Simulation summary

1. clean Ru(0001), reaction RuO4 → RuO3* + O* at a full inhibitor layer of N,N-dimethylaniline (bound by PhNMe2 → C8H10N* + ½ H2; 1.9 per nm²), 1.57 nm² cell: rev-vdW-DF2//r2SCAN+rVV10 (remark: not checked against measurements; its electronic state is in doubt; other bonds change too; the inhibitors move aside, over an unknown barrier) adsorbed-product state energy with respect to the isolated reactants -3.41 eV
2. Mo(N(CH3)2)(NH2) adsorbed on Mo/N-terminated β-Mo2N(001): rev-vdW-DF2 shortest bond between an Mo atom of the adsorbate and an Mo atom of the surface 2.28 angstrom, shortest N–Mo bond length between adsorbate and surface 2.18 angstrom, longest intra-adsorbate Mo-N bond length 2.14 angstrom, longest intra-adsorbate C-N bond length 1.48 angstrom
3. SiO(OH)⁺ + H + 2e⁻ channel in electron ionization of gaseous Si(O)H(OH): B2GP-PLYP-D3(BJ)//ωB97X-D3(BJ) (remark: not checked against measurements) 0 K thermochemical threshold energy 12.76 eV
4. reaction Al(Me-amd)Cl* → AlCl* + Me-amd* on Al-terminated RuAl(100), Me-amd: N,N'-dimethylacetamidinate: harmonic transition-state theory on r2SCAN+rVV10//rev-vdW-DF2 (remark: the same calculation in rev-vdW-DF2 missed its lab check on barriers) log10 of the rate constant of the forward reaction in s⁻¹ at 200 °C 7.9, log10 of the rate constant of the forward reaction in s⁻¹ at 300 °C 9.1, log10 of the rate constant of the forward reaction in s⁻¹ at 400 °C 9.9, log10 of the reverse rate constant in s⁻¹ at 300 °C, per site at unit coverages 9.5
5. the gas-phase reaction WCl5(OtBu) → WCl5 + OtBu: ωB97M-V//PBE0-D3(BJ) (remark: not checked against measurements; unsure, as CCSD(T) disagrees; spin-orbit coupling is treated only roughly) BDE_298 262.5 kJ mol⁻¹, free energy change ΔG for the reaction at 298 K, 1 bar 206 kJ mol⁻¹, free energy change ΔG for the reaction at 500 K, 1 bar 167 kJ mol⁻¹, free energy change ΔG for the reaction at 700 K, 1 bar 128 kJ mol⁻¹
6. gaseous ScH, name: scandium monohydride: ωB97M-V//ωB97X-D3(BJ) (remark: a ground state's spin is unsure; spin-contaminated; not a one-electron transition, so may not be a spectrum's first strong band) Sc 4s contribution to the hole orbital after ionisation without geometry relaxation 60 %, Sc 3d contribution to the hole orbital after ionisation without geometry relaxation 26 %, proportion of the orbital vacated on vertical ionisation lying outside the occupied shells of the free atoms 12 %, r_rms of the orbital vacated on vertical ionisation 1.8 angstrom
7. hydrogen-passivated Si(100)-2×1 surface with one hydrogen atom on each dimer atom, etch step F2(g) → F (on a further Si) + F (on a further Si), with the surface's Si-Si parted (the first reaction of F2 near the C-Si dimer bond of (*Si)2(*SiH)CH; C in place of the reacting Si atom), 1.18 nm² cell: r2SCAN+rVV10 (remark: not checked against measurements) reaction energy from separated reactants to product -7.82 eV
8. GaAs (gallium arsenide) (No. 216), 1/2[11̄0](111) slip, in the shuffle set, with 10×10²⁰ free electrons per cm³: HSE06 on r2SCAN geometries (remark: not checked against measurements; the cell has little or no gap) unstable stacking-fault energy, relaxed only along the normal 986 mJ/m²
9. monoclinic hafnium oxide, H–Sn complex (Hᵢ–Sn_Hf), charge -1: r²SCAN QTAIM charge of a single Hf atom 4.2 Å away from the defect centre 2.64 e
10. polar orthorhombic (Pca21) HfO2 with Ca on 9.38% of the cation sites and compensating vacancies on 4.69% of the O sites, stress-free, one quasi-random Hf29Ca3O61 cell: PBEsol (remark: not checked against measurements; the polar phase is strongly distorted; a more distorted form of the stress-free polar phase is lower) a-axis lattice constant 5.191 angstrom, cell parameter b 5.058 angstrom, unit-cell dimension along the c axis 5.098 angstrom
11. isolated slab with 8 metal-atom layers built from bulk ferroelectric Pca21 Hf₀.₅Zr₀.₅O₂ in the (010) orientation, polar axis c, Hf and Zr in alternate planes, with 2 H2O taken up on each face per 27 Å² cell: r2SCAN+rVV10 (remark: not checked against measurements) cation layer 1–2 spacing change vs. bulk (layer 1 at surface, avg. of both sides) -1.3 %, cation layer 2–3 spacing change vs. bulk (layer 1 at surface, avg. of both sides) 0.0 %, cation layer 3–4 spacing change vs. bulk (layer 1 at surface, avg. of both sides) -0.1 %, cation layer 4–5 spacing change vs. bulk (layer 1 at surface, avg. of both sides) 0.0 %
12. layered hexagonal AlN (layers constrained to be planar) doped with 12.5% Zn on the cation sublattice and charge-compensated by 4.17% vacancies on the N sublattice, stress-free, one quasi-random Al42Zn6N46 cell: HSE06 on r2SCAN+rVV10 geometries (remark: not checked against measurements) VBM relative to wurtzite, aligned at the anions 0.74 eV, LUMO level relative to the wurtzite phase's LUMO, aligned at the anions -0.12 eV
13. reaction MoO2Cl2* + SiCl3* → MoO2Cl* + SiCl4* on Si-terminated hexagonal MoSi2(10-11): rev-vdW-DF2 (remark: this method missed its lab check; the surface itself rearranges; close to its periodic image, so may depend on the cell's size; only an estimate, as no saddle converged; further bonds break past the saddle) reaction barrier referenced to the separately adsorbed reactants 0.83 eV
14. YAl₃N₄ (No. 8), Co incorporated on the Y sublattice (Co_Y), an ordered alloy: r2SCAN with HSE06 band edges (remark: less sure for a partly filled d or f shell; the host's gap may be too narrow; this method missed its lab check) ε(2+/+) − Ev 0.56 eV, Ec − ε(2+/+) 3.15 eV, ε(+/0) − Ev 1.05 eV, Ec − ε(+/0) 2.66 eV, ε(0/-) − Ev 2.33 eV, Ec − ε(0/-) 1.38 eV
15. O at the Σ19 (116)[1-10] symmetric tilt grain boundary in bcc Mo, one solute atom per 0.61 nm²: PBEsol (remark: only its sign in r2SCAN was checked against measurements) Rice-Wang change in work of separation per solute atom, solute at its most stable site on either fracture surface (negative if embrittling) -1.45 eV
16. InGaZnO₄ (IGZO) (No. 10), H–Li complex (Hᵢ–Li_Zn), Ga and Zn ordered in rows, charge +1, spin 1/2, about C1 symmetry, nucleus: In with 6 O at 2.14 to 2.29 Å and 1 H at 2.41 Å, 4.75 Å from the atom with the most spin: HSE06 (remark: the isotropic part lacks core polarization) smallest-magnitude principal value of the ¹¹⁵In hyperfine tensor -22.2 MHz, ¹¹⁵In A-tensor principal component (middle in magnitude) -23.8 MHz, ¹¹⁵In hyperfine A-tensor eigenvalue with the largest absolute value -24.0 MHz
17. gaseous LaMe2(OH), name: hydroxodimethyllanthanum: ωB97M-V//ωB97X-D3(BJ) positive-ion energy change on relaxing from the neutral's geometry -0.92 eV, E(anion//anion) − E(anion//neutral) -0.03 eV
18. clean Cu(111), ordered monolayer of the carboxylic acid C13H26O2 (R-COOH → RCOO* + ½ H2, R = dodecyl): BEEF-vdW on rev-vdW-DF2 geometries (remark: not checked against measurements; a small difference, which magnifies errors) ΔE per added molecule (3.64 → 4.55 molecules/nm², ΔE < 0 favorable) -1.2 eV, ΔE per added molecule (4.55 → 5.21 molecules/nm², ΔE < 0 favorable) -0.3 eV
19. ZnEt2 adsorbed on fluorinated bixbyite In2O3(111), with 10.1 F per nm², coverage 0.56 per nm², reacted: split into ZnC2H5 (on F) and C2H5 (on O), 1 Zn-C bond opened: RPBE-D3//r2SCAN+rVV10 (remark: not checked against measurements; electrons probably enter the slab's conduction band, so it's sensitive to the cell and method; one of several forms of this termination; other products may be lower) reactive adsorption energy from the gas (negative if exothermic) -1.94 eV
20. the reaction Ta(N(CH3)2)2(NH3)* → Ta(N(CH3)2)2(NH2)* + H* on N-terminated ε-TaN(10-11): harmonic transition-state theory on rev-vdW-DF2 (remark: this method missed its lab check on barriers) log10 of the rate constant of the forward reaction in s⁻¹ at 200 °C 6.9, log10 of the rate constant of the forward reaction in s⁻¹ at 300 °C 7.8, log10 of the rate constant of the forward reaction in s⁻¹ at 400 °C 8.5, log10 of the reverse rate constant in s⁻¹ at 300 °C, per site at unit coverages -4.3
21. bare, unpassivated NiSi(010) (space group No. 62, Pnma setting, b shortest), F atom (in C4F6, which has no bond to the surface; bonded to C; F-C 1.34 Å; one of 4 alike) of reacted octafluorocyclobutane (split into C4F6 (with no bond to the surface) and 2 × F (on Si)), coverage 0.89 per nm²: r2SCAN on r2SCAN+rVV10 geometries (remark: the thin slab distorts; the surface is metastable, as it has a lower form; other products may be lower) ground-state q_Bader(F) -0.65 e, initial-state F 1s CLS range over like atoms (max − min) 0.21 eV
22. amorphous Al₂O₃ surface bearing 7.2 OH groups per nm², reaction MoOF4 → MoOF3* + F* at a full inhibitor layer of (dimethylamino)trimethylsilane (bound by SiMe3(NMe2) + H* → SiC3H9* + C2H7N; 2.7 per nm²), 1.11 nm² cell, gas at 10 Pa: transition-state theory on HSE06-D3(BJ)//r2SCAN+rVV10 (remark: not checked against measurements; from a constrained structure, not a true saddle; one patch of a glass that a learned potential made; the slab has a lower form; with estimated vibrations) log10 of the forward rate constant from the adsorbed state (s⁻¹) at 400 °C 4.1
23. reaction Rh(C2H4)2(acac)(g) + 43/4 O2(g) → Rh(s) + 7 CO2(g) + 2 CO(g) + 15/2 H2O(g), acac: acetylacetonate: rev-vdW-DF2 (remark: this method missed its lab check, putting depositions too far uphill) ΔE_elec of reaction -42.85 eV, ΔG at 200 °C with each gas at 1 bar -45.86 eV, ΔG at 300 °C with each gas at 1 bar -46.51 eV, ΔG at 400 °C with each gas at 1 bar -47.15 eV
24. the reaction Cu(dmap)2* → Cu(CH3N(CH3)CH2CH(CH2)O)(dmap)* + H* on Al-terminated θ-CuAl2(001) precovered with 21.9 Cu per nm², 1.83 nm² cell, dmap: 1-dimethylamino-2-propoxide: optB88-vdW//rev-vdW-DF2 (remark: the same calculation in rev-vdW-DF2 missed its lab check on clean surfaces' barriers; the layer has a lower arrangement that the search missed; the barrier may be far too high, as the path may not begin at the reactant's lowest pose; the surface itself rearranges; the layer rearranges into a lower form than its reference; the layer is metastable) apparent activation barrier, referenced to the gas-phase reactant -2.38 eV